Computed values

CaLaGa intermetallic (space group P6₃/mmc, no. 194) was studied in r²SCAN, where its mean atoms-in-molecules (AIM) basin volume for Ca equals 16.8 Å^3, its mean atoms-in-molecules (AIM) basin volume for La equals 28.1 Å^3 and its mean atoms-in-molecules (AIM) basin volume for Ga equals 41.6 Å^3.

Within r²SCAN, Ca₃In₂Sn₄ intermetallic (space group C2/m, no. 12) is found to have an Im ε_inter at ħω = 0.5 eV of 18, an Im ε_inter at ħω = 0.75 eV of 21, an Im ε_inter at ħω = 1 eV of 23, an Im ε_inter at ħω = 1.25 eV of 27, an Im ε_inter at ħω = 1.5 eV of 27 and an Im ε_inter at ħω = 2 eV of 24.

Within r²SCAN, Nb5Pd4As4 (space group I4/m) is found to have a ⟨ε_2^inter⟩ (800–2500 nm) of 42.

Within r²SCAN, Ta4GaGe (space group P4/mcc) is found to have a mean atoms-in-molecules (AIM) basin volume for Ta of 16.8 Å^3, a mean atoms-in-molecules (AIM) basin volume for Ga of 16.1 Å^3 and a mean atoms-in-molecules (AIM) basin volume for Ge of 17.1 Å^3.

C₁₀H₁₇AuCuN₆O (space group P1̄, no. 2) was studied in r²SCAN+rVV10, where its mean Bader charge on copper atoms equals 1.13 e, its mean Bader charge on gold atoms equals 0.83 e, its mean Bader charge on carbon atoms equals 0.53 e, its mean Bader charge on oxygen atoms equals -1.17 e, its mean Bader charge on nitrogen atoms equals -1.24 e and its mean Bader charge on hydrogen atoms equals 0.08 e.

Ca2Ni6AlSi (space group R-3) was studied in r²SCAN, where its mean atoms-in-molecules (AIM) basin volume for Ca equals 14.2 Å^3, its mean atoms-in-molecules (AIM) basin volume for Ni equals 17.0 Å^3, its mean atoms-in-molecules (AIM) basin volume for Al equals 10.6 Å^3 and its mean atoms-in-molecules (AIM) basin volume for Si equals 15.6 Å^3.

HfLa₂N₂Se₂ (space group I4/mmm, no. 139) was studied in r²SCAN shifted to the HSE06 gap, where its real part of the refractive index at 589 nm with the electric field perpendicular to c equals 3.04 and its refractive index along the c axis at 589 nm equals 3.18.

WNi₄Ir intermetallic (space group F4̄3m, no. 216) was studied in r²SCAN, where its Im ε_inter at ħω = 3 eV equals 19 and its Im ε_inter at ħω = 5 eV equals 7.4.